When RbTl2MnI6 (#1) is calculated with r2SCAN+U+rVV10, the Rb 4p PDOS per atom integrated over occupied states is 6.0, the occupied Rb 4p band centre relative to E_F is -10.67 eV, the Tl 6s PDOS per atom integrated over occupied states is 1.8, the occupied Tl 6s band centre relative to E_F is -4.77 eV, the Tl 6p PDOS per atom integrated over occupied states is 1.1 and the Mn 3d PDOS per atom integrated over occupied states is 5.2.
We ran DFT (r2SCAN) on Cr2MnGeN (#140) and found that its Cr 3d PDOS per atom integrated over occupied states is 5.0, its occupied Cr 3d band centre relative to E_F is -2.19 eV, its Mn 3d PDOS per atom integrated over occupied states is 5.6, its occupied Mn 3d band centre relative to E_F is -2.94 eV, its Ge 4s PDOS per atom integrated over occupied states is 1.4 and its occupied Ge 4s band centre relative to E_F is -9.46 eV.
We ran r2SCAN+U+rVV10 on KSrMnBr5 (C2/c) and found that its K 3p PDOS per atom integrated over occupied states is 6.0, its occupied K 3p band center relative to the valence band maximum is -12.12 eV, its Mn 3d PDOS per atom integrated over occupied states is 5.2, its occupied Mn 3d band center relative to the valence band maximum is -2.80 eV, its Br 4p PDOS per atom integrated over occupied states is 5.7 and its occupied Br 4p band center relative to the valence band maximum is -1.29 eV.
When NbO2F (#9) is calculated with DFT (r2SCAN), the Nb 4d PDOS per atom integrated over occupied states is 2.4, the occupied Nb 4d band center relative to the valence band maximum is -3.52 eV, the O 2p PDOS per atom integrated over occupied states is 4.8, the occupied O 2p band center relative to the valence band maximum is -2.01 eV, the F 2p PDOS per atom integrated over occupied states is 5.6 and the occupied F 2p band center relative to the valence band maximum is -3.57 eV.